Simulation summary

InGaZnO4 in the amorphous phase, O atom (bonded to 2 In and 2 Ga; 3.06 Å from the defect) at an O vacancy (charge 0; the missing O was bonded to 1 In, 1 Ga and 1 Zn; nearest metals In at 1.4 Å, Ga at 1.6 Å, Zn at 2.3 Å, Zn at 2.8 Å and Zn at 3.0 Å)
functional: LAK on r2SCAN geometries
remark: such values missed their lab check; a learned potential made the glass
quadrupole coupling C_Q of ¹⁷O: -1.88 MHz

ruthenium metal in P63/mmc, step running along the [0001] direction on the (10-10) facet, monolayer-high step on the unreconstructed (3-1-20) vicinal surface, 6.7 Å wide terraces with closely spaced top two planes, PBEsol minimum-energy edge termination with 7-fold coordinated Ru as its least coordinated atom
functional: RPBE on rescaled PBEsol geometries
remark: the same calculation in r2SCAN+rVV10 missed its lab check
step formation energy per period: 951 meV
step formation energy per length: 221.3 meV/Å

amorphous HfO2 with 6.7 OH/nm², HfCl4 adsorbed on a full inhibitor layer of butylamine (bound by BuNH2 + OH* → C4H10N* + H2O; 4.2 per nm²), surface cell area 1.19 nm²
functional: HSE06-D3(BJ)//r2SCAN+rVV10
remark: not checked against measurements; it binds more strongly between the inhibitors; one patch of a glass that a learned potential made
molecular adsorption energy (negative if bound): -0.93 eV

gas-phase dissociation InCl(OiPr) → In(OiPr) + Cl
functional: ωB97M-V//ωB97X-D3(BJ)
remark: not checked against measurements
bond dissociation energy at 0 K: 2.06 eV

amorphous Si3N4 with 4.3 NH2 and 4.3 NH per nm², reaction Mo(PhEt)2 → Mo(PhEt)* + PhEt (Mo(PhEt)2 = bis(ethylbenzene)molybdenum) at a full inhibitor layer of acetic acid (bound by AcOH + NH2* → C2H3O2* + NH3; 4.3 per nm²), less one molecule per cell,, 1.16 nm² cell, gas at 10 Pa
functional: transition-state theory on HSE06-D3(BJ)//r2SCAN+rVV10
remark: not checked against measurements; from a constrained structure, not a true saddle; its edge-sharing tetrahedra may be unusually reactive; one patch of a glass that a learned potential made; the slab has a lower form; the true top may be higher; with estimated vibrations
log10 of the rate constant of the reaction from the adsorbed state in s⁻¹ (250 °C): -9.6

elementary step AlH(CH3)Cl* → AlHCl* + CH3* on θ-CuAl2(001) with Al termination
functional: optB88-vdW//rev-vdW-DF2
remark: this method puts whole depositions too far uphill
reaction energy (each species adsorbed separately): 0.17 eV

Sn–O hydrolysis (cluster: Sn(OH)3-OSn(OH)3, model for: SnO2, reagent and solvent: water), 1 further explicit water, in pure water, hydrolysis
functional: r2SCAN-D4/SMD//B3LYP-D4
remark: this method missed its lab check; the change with temperature is unreliable; the metal has fewer neighbors than in many solids, so may react far more easily than its film; the metal may hold too few waters; ωB97M-V's barriers on metals are below measured ones; forms with a further bridge, which can be much lower, were left out
log10 of the Eyring rate per bond in s⁻¹ (80 °C, in pure water): 7.9
log10 of the Eyring rate per bond in s⁻¹ (160 °C, in pure water): 8.8

amorphous SiO2 with 4.1 OH/nm², MoO2Cl2 adsorbed on a full inhibitor layer of butyl(dimethylamino)dimethylsilane (bound by SiMe2(nBu)(NMe2) + H* → SiC6H15* + C2H7N; 2.1 per nm²), surface cell area 1.45 nm²
functional: r2SCAN+rVV10
remark: one patch of a glass that a learned potential made; the slab has a lower form
shortest distance from the molecule's Mo to the surface's O: 3.37 Å
height of the precursor's Mo above the undisturbed layer's top heavy atom: -1.6 Å
net Bader charge of the adsorbed molecule: -0.01 e

isolated neutral Sc–Hf atom pair, lowest potential curve found, separated-atom asymptote set to zero
functional: scalar-relativistic CCSD(T)
remark: not checked against measurements; lacks spin-orbit coupling, which matters here
interaction energy (1.1 Å apart): 87.53 eV
interaction energy (1.2 Å apart): 56.85 eV
interaction energy (1.3 Å apart): 36.90 eV
interaction energy (1.4 Å apart): 23.72 eV
interaction energy (1.5 Å apart): 14.91 eV
interaction energy (1.6 Å apart): 9.078 eV

Ir(111) with a quarter monolayer of O adsorbed at fcc hollows in a (2×2) pattern, surface Ir atom (bonded to 9 Ir, and to N of the adsorbate; 1.0 Å below the adsorbate-free surface's top heavy atom) beside intact adsorbed NO, surface concentration Γ = 0.98 nm⁻²
functional: RPBE ΔSCF on r2SCAN+rVV10 geometries
core-level Ir 4f7/2 binding energy (from the Fermi level, calibrated to one measured line): 61.59 eV
core-level Ir 4f7/2 binding-energy shift (relative to the substrate's own line): 0.78 eV

activated complex in the gas-phase protolytic reaction between Rh(CH2CHCH2)3 and HI that yields Rh(CH2CHCH2)2I and CH3CHCH2, S = 0 pathway
functional: ωB97X-D3(BJ)
Rh-C distance (breaking bond): 2.14 Å
Rh-C Mayer bond order (breaking bond): 1.54
H-I distance (breaking bond): 2.03 Å
H-I Mayer bond order (breaking bond): 0.51
Rh-I distance (forming bond): 3.86 Å
Rh-I Mayer bond order (forming bond): 0.08

Al(N(CH3)2)Cl2 adsorbed on Al-terminated Al3Ti(110)
functional: detailed balance with unit sticking on optB88-vdW//rev-vdW-DF2
remark: the same calculation in rev-vdW-DF2 missed its lab check on binding energies
log10 of the desorption rate constant in s⁻¹ (200 °C): -7.4
log10 of the desorption rate constant in s⁻¹ (300 °C): -3.0
log10 of the desorption rate constant in s⁻¹ (400 °C): 0.1